DFT results

Formula; Symmetry; Method; Calculated energy band gap [eV]
Ge(TeO3)2; P2_1/c; HSE06+D3; 5.28